First-principles data

compound & space group & case & functional & remark & result \\
\hline
trigonal W₃Mo₅N₈ & P3m1 & at 2 gigapascals & r2SCAN & - & calculated band gap 0.00 eV \\
zinc-blende SnGe & - & - & PBEsol & doubtful & density of states within about 0.2 eV of the Fermi level 0.047 states/eV per atom \\
yttrium trichloride (YCl₃) & - & isolated sheet, -0.75% in-plane biaxial strain & PBE & - & lowest optical phonon at the zone centre (negative if imaginary) 53.60 cm⁻¹ \\
PtSe2 & P-3m1 & on the lattice of PtS2 & LDA & - & density of states within about 0.2 eV of the Fermi level 0.234 states/eV per atom \\
rhombohedral Al₅B₂N₇ & R3m & - & PBEsol & - & calculated smallest direct gap 3.697 eV \\
trigonal MgCd₃Zn₂O₆ & P3m1 & sheared by +3.38% between the [112̄0] and [11̄00] axes & MACE-MPA-0+D3(BJ) (machine-learned potential) & - & energy relative to the unstrained cell 1.351 meV/atom; shear stress 0.905 GPa \\
L11 NiCu & R-3m & -1.6% uniaxial strain along [1-100] & EAM (force field) & - & energy relative to the unstrained cell 1.743 meV/atom; uniaxial stress, positive in tension -3.025 GPa \\
HfZr₃S₈ & - & isolated sheet & HSE06 & - & ionization energy 7.04 eV \\